| Crystal | Symmetry | System | Method | Work function φ [eV] |
|---|---|---|---|---|
| Sc2GaTe | P2_1/m | (0 1 2) face | r2SCAN meta-GGA | 3.93 |
| ScIrZn | Cmcm | (0 2 1) face | r2SCAN meta-GGA | 3.45 |
| Ni20InSn2B6 | Fm-3m | (1 0 0) face, NSP calculation | r2SCAN meta-GGA | 4.71 |
| Nb3Pt2B7 | P-3m1 | (01-19) face | r2SCAN meta-GGA | 4.67 |
| Ru3Si | P4/mmm | (001) surface | r2SCAN meta-GGA | 4.66 |
| ThIr4Pt8 | I4/mmm | (1 1 0) face | r2SCAN meta-GGA | 5.77 |
| ScZrOs2 | Fm-3m | (311) surface | r2SCAN meta-GGA | 3.44 |
| Sc5Ru4Ga | Cmmm | (0 1 0) face | r2SCAN meta-GGA | 2.97 |